Computed values

* Y2Sc3Se5 (P3m1): r2SCAN calculated bandgap 0.00 eV
* Ag3PSe4 (C2): HSE06 calculated bandgap 1.70 eV